Simulation summary

Calculations on the gas-phase dissociative ionization e⁻ + GeCl3(dmp) → GeCl2(dmp) + Cl⁺ + 2 e⁻ (dmp: 3-dimethylaminopropyl) with PBE0-D3(BJ)//ωB97X-D3(BJ) (remark: not checked against measurements) yield a 0 K thermochemical threshold energy of 16.65 eV. Calculations on the gas-phase electron-impact dissociative ionization CClI3 + e⁻ → I⁺ + CClI2 + 2e⁻ with r2SCAN-D4//ωB97X-D3(BJ) yield a 0 K thermochemical threshold energy of 11.74 eV. With PBE0-D3(BJ)//ωB97X-D3(BJ), we obtain for the gas-phase ion-pair formation e⁻ + NbEtCl4 → NbEtCl3⁺ + Cl⁻ + e⁻ (remark: not checked against measurements) a 0 K thermochemical threshold energy of 6.87 eV. Calculations on the gas-phase ion-pair formation e⁻ + Ru(acac)2(CO)2 → Ru(acac)2(CO)⁻ + CO⁺ + e⁻ (acac: acetylacetonato) with r2SCAN-D4//ωB97X-D3(BJ) (remark: not checked against measurements) yield a 0 K thermochemical threshold energy of 14.70 eV. Calculations on the gas-phase ion-pair formation e⁻ + HfCl(OMe)3 → HfCl(OMe)2⁺ + OCH3⁻ + e⁻ with r2SCAN-D4//ωB97X-D3(BJ) (remark: not checked against measurements) yield a 0 K thermochemical threshold energy of 10.08 eV. With B2GP-PLYP-D3(BJ)//ωB97X-D3(BJ), we obtain for gas-phase negative ion formation via e⁻ + InCl2(NSi2H6) → InCl(NSi2H6) + Cl⁻ (remark: not checked against measurements) a 0 K thermochemical threshold energy of 0.23 eV. Calculations on the gas-phase dissociative ionization e⁻ + Pd(allyl)(NH2) → Pd(allyl) + NH2⁺ + 2 e⁻ with CCSD(T)//ωB97X-D3(BJ) (remark: not checked against measurements) yield a 0 K thermochemical threshold energy of 14.26 eV. With ωB97M-V//ωB97X-D3(BJ), we obtain for the gas-phase electron-impact dissociative ionization POBr2 + e⁻ → Br⁺ + POBr + 2e⁻ (remark: not checked against measurements) a 0 K thermochemical threshold energy of 12.65 eV. Calculations on the gas-phase dissociative ionization e⁻ + ZnCl(acac) → Zn(acac)⁺ + Cl + 2 e⁻ (acac: acetylacetonato) with B2GP-PLYP-D3(BJ)//ωB97X-D3(BJ) (remark: not checked against measurements) yield a 0 K thermochemical threshold energy of 11.34 eV. With ωB97M-V//ωB97X-D3(BJ), we obtain for the gas-phase electron-impact dissociative ionization FSO3H + e⁻ → O⁺ + HOSFO + 2e⁻ (parent molecule: fluorosulfonic acid) (remark: not checked against measurements) a 0 K thermochemical threshold energy of 18.04 eV. Calculations on the gas-phase dissociative ionization e⁻ + Mg(OH)(OiPr) → Mg(OiPr) + OH⁺ + 2 e⁻ with r2SCAN-D4//ωB97X-D3(BJ) (remark: not checked against measurements) yield a 0 K thermochemical threshold energy of 17.41 eV. Calculations on the gas-phase dissociative electron attachment e⁻ + PH2(NHtBu) → PH(NHtBu)⁻ + H with PBE0-D3(BJ)//ωB97X-D3(BJ) (remark: not checked against measurements) yield a 0 K thermochemical threshold energy of 2.44 eV. With CCSD(T)//ωB97X-D3(BJ), we obtain for the gas-phase dissociative ionization e⁻ + In(OH2) → In⁺ + H2O + 2 e⁻ (remark: not checked against measurements) a 0 K thermochemical threshold energy of 5.86 eV. Calculations on the gas-phase dissociative electron attachment e⁻ + CdF → Cd + F⁻ with r2SCAN-D4//ωB97X-D3(BJ) (remark: not checked against measurements) yield a 0 K thermochemical threshold energy of -0.56 eV. With ωB97M-V//ωB97X-D3(BJ), we obtain for the gas-phase dissociative ionization e⁻ + MgEt(NH2) → MgEt + NH2⁺ + 2 e⁻ (remark: not checked against measurements) a 0 K thermochemical threshold energy of 14.73 eV. Calculations on the gas-phase dissociative ionization e⁻ + InMe3(NH3) → InMe2(NH3) + CH3⁺ + 2 e⁻ with PBE0-D3(BJ)//ωB97X-D3(BJ) (remark: not checked against measurements) yield a 0 K thermochemical threshold energy of 12.71 eV. With ωB97M-V//ωB97X-D3(BJ), we obtain for the gas-phase dissociative ionization e⁻ + BMe(NMe3) → B(NMe3) + CH3⁺ + 2 e⁻ (remark: not checked against measurements) a 0 K thermochemical threshold energy of 13.39 eV. Calculations on the gas-phase electron-impact dissociative ionization Si(O)H2 + e⁻ → H⁺ + Si(O)H + 2e⁻ with PBE0-D3(BJ)//ωB97X-D3(BJ) (remark: not checked against measurements) yield a 0 K thermochemical threshold energy of 16.97 eV. With CCSD(T)//ωB97X-D3(BJ), we obtain for gas-phase negative ion formation via e⁻ + BH2Br → BHBr + H⁻ (remark: not checked against measurements) a 0 K thermochemical threshold energy of 3.70 eV. Calculations on the gas-phase ion-pair formation e⁻ + TiCl3(NEtMe) → TiCl2(NEtMe)⁺ (rearranged) + Cl⁻ + e⁻ with B2GP-PLYP-D3(BJ)//ωB97X-D3(BJ) (remark: not checked against measurements) yield a 0 K thermochemical threshold energy of 7.95 eV. With r2SCAN-D4//ωB97X-D3(BJ), we obtain for the dissociative attachment process e + HfBr4 → Br + HfBr3⁻ in the gas phase (remark: not checked against measurements) a 0 K thermochemical threshold energy of 3.36 eV. Calculations on the gas-phase dissociative ionization e⁻ + HfPh(OMe)3 → HfPh(OMe)2⁺ (rearranged) + OCH3 + 2 e⁻ with PBE0-D3(BJ)//ωB97X-D3(BJ) (remark: not checked against measurements) yield a 0 K thermochemical threshold energy of 10.76 eV. With r2SCAN-D4//ωB97X-D3(BJ), we obtain for the gas-phase electron-impact dissociative ionization WF3Cl + e⁻ → F⁺ + WF2Cl + 2e⁻ (remark: not checked against measurements; a ground state's spin is unsure) a 0 K thermochemical threshold energy of 22.83 eV. With PBE0-D3(BJ)//ωB97X-D3(BJ), we obtain for the gas-phase dissociative ionization e⁻ + EtCOMe → CH3CHC(O)CH3⁺ (rearranged) + H + 2 e⁻ (parent molecule: 2-butanone) a 0 K thermochemical threshold energy of 10.66 eV.